Computed values

We ran LDA on a freestanding sheet of Hg₃AsSe₄I (biaxially strained in plane by +0.5%) (remark: doubtful) and found that its CBM depth below vacuum is 3.66 eV.
When a freestanding sheet of Al₃GaIn₂S₉ (using the In₂GaSb₃S₉ cell parameters) is calculated with PW91 (remark: doubtful), the CBM depth below vacuum is 4.76 eV.
When a freestanding sheet of Ti₂S₃Se (uniaxial ε = +2% along the shortest lattice translation) is calculated with PBE (remark: doubtful), the CBM depth below vacuum is 5.92 eV.
When a freestanding sheet of Al₆Te₃SeS₂ is calculated with r2SCAN (remark: doubtful), the CBM depth below vacuum is 3.70 eV.
We ran PBE+SOC on a freestanding sheet of ZrSe₂ and found that its CBM depth below vacuum is 5.15 eV.
When a freestanding sheet of MoWS₄ (uniaxial strain of +1.5% in the sheet plane, transverse to the shortest primitive vector, no Poisson relaxation) is calculated with r2SCAN, the CBM depth below vacuum is 4.38 eV.
We ran r2SCAN on a sheet of Ge2PtS3Se3 (+2% biaxial strain in its plane) (remark: doubtful) and found that its CBM depth below vacuum is 5.09 eV.
When a freestanding sheet of BiSbTe₃ (biaxially strained in plane by +3.2%) is calculated with PBEsol, the CBM depth below vacuum is 4.88 eV.